formula, case, functional, remark, result
amorphous In-Ga-Zn-O (In:Ga:Zn = 5:1:3), metal with a share of the trapped electrons at an O vacancy (charge 0), LAK on r2SCAN geometries, such values missed their lab check; a learned potential made the glass; some sites may ionize in a larger cell; some sites aren't minima in HSE06, "magnitude of the ⁶⁷Zn quadrupole coupling constant C_Q, averaged over 8 sites where the metal is Zn 19.6 MHz; lower end of the range of ⁶⁷Zn C_Q magnitudes across 8 sites occupied by zinc 10.4 MHz; max abs(C_Q) of ⁶⁷Zn over 8 sites where the atom is Zn 31.4 MHz; 1σ spread in the magnitude of C_Q(⁶⁷Zn) across 8 Zn sites 9.2 MHz"
amorphous In-Ga-Zn-O (In:Ga:Zn = 1:1:2), nearest metal to an H on metal at an O vacancy holding two H (charge +2), LAK on r2SCAN geometries, such values missed their lab check; a learned potential made the glass; some sites include a lasting rearrangement of the glass, "magnitude of the ⁶⁷Zn quadrupole coupling constant C_Q, averaged over 6 sites where the metal is Zn 25.3 MHz; lower end of the range of ⁶⁷Zn C_Q magnitudes across 6 sites occupied by zinc 19.4 MHz; max abs(C_Q) of ⁶⁷Zn over 6 sites where the atom is Zn 38.3 MHz; 1σ spread in the magnitude of C_Q(⁶⁷Zn) across 6 Zn sites 7.1 MHz"
amorphous In-Ga-Zn-O (In:Ga:Zn = 1:3:6), metal with a share of the trapped electrons at an O vacancy holding one H (charge -1; with two electrons trapped on metals), HSE06 on r2SCAN geometries, such values missed their lab check; a learned potential made the glass; most sites may ionize in a larger cell; some sites include a lasting rearrangement of the glass; most sites are probably less stable than at charge +1, "magnitude of the ⁶⁷Zn quadrupole coupling constant C_Q, averaged over 21 sites where the metal is Zn 26.6 MHz; lower end of the range of ⁶⁷Zn C_Q magnitudes across 21 sites occupied by zinc 9.5 MHz; max abs(C_Q) of ⁶⁷Zn over 21 sites where the atom is Zn 50.9 MHz; 1σ spread in the magnitude of C_Q(⁶⁷Zn) across 21 Zn sites 10.9 MHz"
non-crystalline InGaZnO₄, metal with a share of the trapped electrons at an O vacancy holding one H (charge -1; with two electrons trapped on metals), r2SCAN, such values missed their lab check; a learned potential made the glass; some sites may ionize in a larger cell; some sites include a lasting rearrangement of the glass; most sites are probably less stable than at charge +1, "⁶⁷Zn NQCC magnitude abs(C_Q), averaged over the 5 sites where it is bonded to 4 O 13.3 MHz"
amorphous In-Ga-Zn-O (In:Ga:Zn = 2:1:3), metal atom (of those within 4 Å) whose 1s level changes most at interstitial H (charge +1), r2SCAN, such values missed their lab check; a learned potential made the glass; most sites include a lasting rearrangement of the glass, "magnitude of the ⁶⁷Zn quadrupole coupling constant C_Q, averaged over 13 sites where the metal is Zn 22.3 MHz; lower end of the range of ⁶⁷Zn C_Q magnitudes across 13 sites occupied by zinc 10.9 MHz; max abs(C_Q) of ⁶⁷Zn over 13 sites where the atom is Zn 33.3 MHz; 1σ spread in the magnitude of C_Q(⁶⁷Zn) across 13 Zn sites 7.1 MHz; ⁶⁷Zn NQCC magnitude abs(C_Q), averaged over the 9 sites where it is bonded to 4 O 22.5 MHz; ⁶⁷Zn NQCC magnitude abs(C_Q), averaged over the 4 sites where it is bonded to 5 O 21.8 MHz"
Ga-Zn-O in the amorphous phase (Ga:Zn at. ratio 5:1), metal with a share of the trapped electrons at interstitial H (charge -1; with two electrons trapped on metals), HSE06 on r2SCAN geometries, such values missed their lab check; a learned potential made the glass; some sites may ionize in a larger cell; most sites include a lasting rearrangement of the glass, "magnitude of the ⁶⁷Zn quadrupole coupling constant C_Q, averaged over 9 sites where the metal is Zn 23.9 MHz; lower end of the range of ⁶⁷Zn C_Q magnitudes across 9 sites occupied by zinc 17.3 MHz; max abs(C_Q) of ⁶⁷Zn over 9 sites where the atom is Zn 34.6 MHz; 1σ spread in the magnitude of C_Q(⁶⁷Zn) across 9 Zn sites 6.3 MHz"
amorphous Ga-Zn oxide (Ga:Zn = 1:1), nearest metal to an H on metal at an O vacancy holding one H (charge -1; with two electrons trapped on metals), HSE06 on r2SCAN geometries, such values missed their lab check; a learned potential made the glass; some sites may ionize in a larger cell; some sites aren't minima in HSE06; some sites include a lasting rearrangement of the glass, "magnitude of the ⁶⁷Zn quadrupole coupling constant C_Q, averaged over 11 sites where the metal is Zn 27.3 MHz; lower end of the range of ⁶⁷Zn C_Q magnitudes across 11 sites occupied by zinc 16.9 MHz; max abs(C_Q) of ⁶⁷Zn over 11 sites where the atom is Zn 41.5 MHz; 1σ spread in the magnitude of C_Q(⁶⁷Zn) across 11 Zn sites 7.0 MHz"
In-Zn-O in the amorphous phase (In:Zn at. ratio 2:1), nearest metal to an H on metal at an O vacancy holding two H (charge 0), HSE06 on r2SCAN geometries, such values missed their lab check; a learned potential made the glass; some sites include a lasting rearrangement of the glass, "magnitude of the ⁶⁷Zn quadrupole coupling constant C_Q, averaged over 4 sites where the metal is Zn 25.1 MHz; lower end of the range of ⁶⁷Zn C_Q magnitudes across 4 sites occupied by zinc 16.6 MHz; max abs(C_Q) of ⁶⁷Zn over 4 sites where the atom is Zn 33.0 MHz; 1σ spread in the magnitude of C_Q(⁶⁷Zn) across 4 Zn sites 7.5 MHz"